formula  space group  method  remark  formation energy [eV per atom]
InGaBi2  Pmm2  GGA-PBEsol  -  0.06
HfTiOS  P-3m1  DFT-LDA  doubtful: it includes the strain energy of another functional's geometry  -2.10